Computed values

Formula, Space group, System, Functional, Remark, Result
LaAu3, P63/mmc, "(0001) surface, 7.1 Å film", DFT-PBEsol, doubtful, density of states within about 0.2 eV of the Fermi energy 0.333 states/eV per atom
fluorite-type nickel disilicide, -, -, DFT-PBE, -, density of states within about 0.2 eV of the Fermi energy 0.294 states/eV per atom; average vF 6.606 10⁵ m/s
(001) CrFeAs surface, P4/nmm, film 11.7 angstroms in thickness, DFT-PBE, doubtful, density of states within about 0.2 eV of the Fermi energy 0.804 states/eV per atom; spin polarization near EF 57.23 %; maximum atom-resolved spin moment 2.428 μ_B
NbW2S5Se, Cm, "two-dimensional crystal, 1-layer slab", PBE+D3(BJ), -, density of states within about 0.2 eV of the Fermi energy 0.414 states/eV per atom
TiPtSe2Te2, Pm, "two-dimensional crystal, 2 layers thick", DFT (LDA), -, density of states within about 0.2 eV of the Fermi energy 0.277 states/eV per atom
(100) BaZn2Sn2 surface, P4/nmm, film 4.7 angstroms in thickness, DFT-PBEsol, -, density of states within about 0.2 eV of the Fermi energy 0.391 states/eV per atom
full-Heusler MnNi2Al, -, -, DFT-PBEsol, -, density of states within about 0.2 eV of the Fermi energy 0.665 states/eV per atom; average vF 4.263 10⁵ m/s; spin polarization near EF -32.98 %; maximum atom-resolved spin moment 3.260 μ_B
FeCoB, Fmmm, "(110) surface, 5.3 Å film", DFT (LDA), -, density of states within about 0.2 eV of the Fermi energy 0.961 states/eV per atom; spin polarization near EF -42.40 %; maximum atom-resolved spin moment 2.797 μ_B
(0001) α-scandium surface, -, film 5.1 angstroms in thickness, DFT-PBE, -, density of states within about 0.2 eV of the Fermi energy 2.965 states/eV per atom
(010) CoNiSi2 surface, Pmc2_1, film 5.8 angstroms in thickness, DFT (LDA), -, density of states within about 0.2 eV of the Fermi energy 0.755 states/eV per atom
YMn2GeC, Cmcm, -, DFT (r2SCAN), -, density of states within about 0.2 eV of the Fermi energy 0.413 states/eV per atom; spin polarization near EF -20.05 %; maximum atom-resolved spin moment 1.716 μ_B
ordered Hf0.5Zr0.5N, P4/mmm, -, DFT (LDA), -, density of states within about 0.2 eV of the Fermi energy 0.302 states/eV per atom; average vF 10.46 10⁵ m/s
PtPdGe2, Pmn2_1, -, DFT-PBE, -, density of states within about 0.2 eV of the Fermi energy 0.280 states/eV per atom
(10-10) ScAuGe surface, P6_3mc, film 3.7 angstroms in thickness, DFT (r2SCAN), -, density of states within about 0.2 eV of the Fermi energy 1.058 states/eV per atom
RhCo, R-3m, -, DFT-PBE, -, density of states within about 0.2 eV of the Fermi energy 1.403 states/eV per atom; average vF 3.495 10⁵ m/s; spin polarization near EF -37.85 %; maximum atom-resolved spin moment 1.995 μ_B
AlP, -, "(110) film, about 12 Å thick, with Sb for the outermost P", DFT-PBEsol, -, density of states within about 0.2 eV of the Fermi energy 0.086 states/eV per atom